DFT results

| Formula | Symmetry | Theory | Result |
|---|---|---|---|
| AcGe2 | P6/mmm | DFT (PBE) | calculated energy band gap 0.00 eV |
| BiCdO2Br | Cmcm | DFT (r2SCAN) | enthalpy of formation -1.23 eV/atom |
| tetragonal EuPt2Si2 | P4/nmm, No. 129 | DFT (r2SCAN) | bulk modulus B_0 140 GPa |
| tetragonal CaB2O4 | I-4, No. 82 | DFT (r2SCAN) | elastic shear modulus 73 GPa; elastic modulus (E) 191 GPa |